Computed values

compound	case	method	remark	result
amorphous Ta₂O₅ with a surface OH concentration of 4.7 per nm²	reaction O-H* + O-Ti(OiPr)3* → (O)2Ti(OiPr)2* + iPrOH (later ligand exchange; following O-H* + Ti(OiPr)4 → O-Ti(OiPr)3* + iPrOH; the grafted Ti is bonded to two O and one OH of the surface), periodic surface cell, 1.27 nm²	ωB97M-V//r2SCAN+rVV10	r2SCAN+rVV10 missed its lab check on barriers; one patch of a glass that a learned potential made	energy barrier measured from the start of the path 0.27 eV; reverse activation energy from the adsorbed products 0.25 eV
amorphous AlOF	ligand transfer F* + SiBr4 → Br* + SiFBr3, which hands Br to a top Al atom (originally bonded to 4 F and 2 O), 1.39 nm^2 surface supercell	ωB97M-V//r2SCAN+rVV10	r2SCAN+rVV10 missed its lab check on barriers; a lower path may exist; one site of one small amorphous model; the barrier may be largely the molecule's release from another site; the starting site has a lower form	E(TS) − E(adsorbed state) 1.34 eV; relative energy of the transition state, with the separated reactants as zero 0.66 eV; reverse activation energy from the adsorbed products 0.79 eV
alpha-cristobalite SiO₂ (101) surface, single silanol coverage 4.9 /nm²	reaction O-Hf(C5H5)(NMe2)2* + N2H4 → O-Hf(C5H5)(NMe2)(NHNH2)* + HNMe2 (co-reactant's ligand exchange; following O-H* + HfCp(NMe2)3 → O-Hf(C5H5)(NMe2)2* + HNMe2; the grafted Hf is bonded to one O of the surface), periodic surface cell, 1.63 nm²	rev-vdW-DF2//r2SCAN+rVV10	r2SCAN+rVV10 missed its lab check on barriers; a lower path may exist	barrier height referenced to the adsorbed state 1.45 eV; ΔE‡ measured from the infinitely separated reactants 0.58 eV; reverse activation energy from the adsorbed products 1.07 eV
otherwise clean Ge(001)-2×1 with an in-plane strain of −1.5%	reaction GeH3* → GeH2* + H* (decomposition of an adsorbed fragment; the group's H moves to a surface Ge atom that is three or more bonds from its site) at the two atoms of one dimer (Ge-GeH3 and Ge-H), periodic surface cell, 2.48 nm²	HSE06-D3(BJ)//r2SCAN+rVV10	r2SCAN+rVV10 missed its lab check on barriers; a lower path may exist	ΔE‡ 1.33 eV; activation energy for the back reaction 0.73 eV
(2×1)-reconstructed Si(100) surface with each dimer atom capped by a single H	etch step (*Si)2(*SiH)SiH + HCl(g) → (*Si)2SiHCl + *SiH2 (HCl breaking the Si-Si dimer bond; biaxially strained by +2%), supercell cross-section 1.23 nm²	HSE06-D3(BJ)//r2SCAN+rVV10	r2SCAN+rVV10 missed its lab check on barriers	E_act (adsorbed reactants → TS) 1.51 eV; ΔE‡_overall (maximum of Ej − Ei with state j after state i) 1.51 eV
a-Si₃N₄ surface at coverages of 4.3 nm⁻² for NH₂ and 4.3 nm⁻² for NH	etch step (*N)3SiF + HF(g) + HF(g) → (*N)2SiF2 + *NH + HF(g) (HF breaking the Si-N back bond, with a second HF as the proton's relay), Si site with initial bond lengths Si-F 1.60 Å and Si-N 1.73, 1.76, 1.78 Å, breaking the 1.78 Å bond, 1.16 nm² cell	HSE06-D3(BJ)//r2SCAN+rVV10	r2SCAN+rVV10 missed its lab check on barriers; a higher saddle may lie on the way; a proton is already shared or passed in the adsorbed state; its edge-sharing tetrahedra may be unusually reactive; one patch of a glass that a learned potential made; one site of one small amorphous model; the surface is metastable, as it has a lower form	E_act (adsorbed reactants → TS) 0.95 eV
amorphous Si₂N₂O terminated with 1.7 NH₂, 3.4 OH and 3.4 NH groups per nm²	etch step (*N)(*O)2Si(OH) + H2O(g) → (*N)(*O)Si(OH)2 + *OH (H2O breaking the Si-O back bond), initial coordination shell of the reacting Si: 3 O at 1.62, 1.63 and 1.63 Å plus 1 N at 1.71 Å, scissile bond 1.63 Å, supercell area 1.18 nm²	HSE06-D3(BJ)//r2SCAN+rVV10	r2SCAN+rVV10 missed its lab check on barriers; a higher saddle may lie on the way; its edge-sharing tetrahedra may be unusually reactive; one patch of a glass that a learned potential made; one site of one small amorphous model; the surface is metastable, as it has a lower form	E_act (adsorbed reactants → TS) 1.78 eV; transition-state energy minus the sum of the isolated reactant energies 0.83 eV; energy barrier for the reverse reaction 0.42 eV
bare m-ZrO₂(1̄11)	reaction ZnEt* → Zn* + Et* (further dissociation; following ZnEt2 → ZnEt* + Et*; the grafted Zn is bonded to one O of the surface), periodic surface cell, 1.33 nm²	r2SCAN+rVV10	not checked against measurements; the saddle may be that of another motion	ΔE‡ 2.17 eV; activation energy for the back reaction 0.04 eV; overall barrier height, largest energy difference between any state and a later, higher one 2.17 eV
hydroxylated bixbyite In2O3(111), with 3.4 bridging OH per nm²	reaction O-SnMe3* + H2O → O-SnMe2(OH)* + CH4 (co-reactant's ligand exchange; following O-H* + SnMe4 → O-SnMe3* + CH4; the grafted Sn is bonded to one O of the surface), 1.78 nm² cell	HSE06-D3(BJ)//r2SCAN+rVV10	r2SCAN+rVV10 missed its lab check on barriers; a higher saddle may lie on the way; the barrier may be largely the molecule's release from another site	barrier height referenced to the adsorbed state 1.59 eV; ΔE‡ measured from the infinitely separated reactants 0.59 eV; reverse activation energy from the adsorbed products 1.50 eV
bare m-WO₃(001) surface	etch step CCl4(g) → CCl3 (near the surface, with no covalent bond to it) + Cl (on 1 W), where the CCl3 is held as a cation (CCl4 breaking its C-Cl bond), 1.08 nm^2 surface supercell	RPBE//r2SCAN+rVV10	not checked against measurements; the saddle may be that of another motion	E(TS) − E(adsorbed state) 1.23 eV; relative energy of the transition state, with the separated reactants as zero 1.77 eV; energy barrier for the back reaction 0.14 eV; maximum energy climb along the reaction path, from any state to a later one 1.77 eV
otherwise hydrogen-covered, 2×1-reconstructed (001) surface of silicon	reaction Ga(CH3)2* + H* → GaCH3* + CH4(g) (elimination from an adsorbed fragment; the group's CH3 leaves with the other site's H) at the two atoms of one dimer (Ge-Ga(CH3)2 and Ge-H), slab area 2.36 nm² per cell	HSE06-D3(BJ)//r2SCAN+rVV10	not checked against measurements	reaction barrier 1.82 eV; reverse activation energy relative to the adsorbed products 1.29 eV
hydroxylated α-Al2O3(0001), with 15.3 bridging OH per nm²	reaction O-H* + O-SiH(NMe2)2* → (O)2SiH(NMe2)* + HNMe2 (later ligand exchange; following O-H* + SiH(NMe2)3 → O-SiH(NMe2)2* + HNMe2; the grafted Si is bonded to one O of the surface), 1.37 nm² cell	ωB97M-V//r2SCAN+rVV10	r2SCAN+rVV10 missed its lab check on barriers; a higher saddle may lie on the way; a lower path may exist	ΔE‡ 1.01 eV